{"formula": "ZrTa2Nb3N6", "sg": "No. 12", "case": "at 12 GPa", "xc": "rev-vdW-DF2", "calculated band gap [eV]": 0.00}
{"formula": "Ge-III", "xc": "DFT (PBE)", "calculated band gap [eV]": 0.28}
{"formula": "BaSrZr2O6", "sg": "P4/mmm", "case": "+1.6% uniaxial strain along [100], other dimensions held", "xc": "DFT (PBEsol)", "calculated band gap [eV]": 3.16}
{"formula": "Ruddlesden-Popper Sr2HfO4", "sg": "No. 139", "case": "+1.6% biaxial strain in the (100) plane, other dimensions held", "xc": "HSE06@PBE", "calculated band gap [eV]": 5.15}
{"formula": "Na2Pt", "sg": "No. 194", "case": "+0.5% biaxial strain in the (10-10) plane", "xc": "DFT (PBE)", "calculated band gap [eV]": 0.00}
{"formula": "cubic LaFeO3", "sg": "No. 221", "case": "at 5 GPa", "xc": "r2SCAN meta-GGA", "calculated band gap [eV]": 0.00}
{"formula": "ordered AlP0.5As0.5", "sg": "No. 115", "case": "on the lattice of Ga2PAs", "xc": "HSE06@PBE", "calculated band gap [eV]": 1.85}
{"formula": "Sc3AlO6", "sg": "No. 8", "xc": "DFT (PBE)", "calculated band gap [eV]": 4.07}
{"formula": "ordered In0.5Sc0.5N", "sg": "No. 156", "case": "at 9 GPa", "xc": "HSE06 hybrid DFT", "calculated band gap [eV]": 1.52}
{"formula": "HfSi2N4", "sg": "Cc", "case": "-3.6% uniaxial strain along [100]", "xc": "PBE0@PBE", "calculated band gap [eV]": 3.85}
{"formula": "TlPbI3", "sg": "No. 63", "xc": "TPSS", "calculated band gap [eV]": 2.27, "experiment": "band gap 2.3 eV (indirect)"}
{"formula": "Ca2SiO4", "sg": "P-3m1", "xc": "r2SCAN+rVV10", "calculated band gap [eV]": 4.86}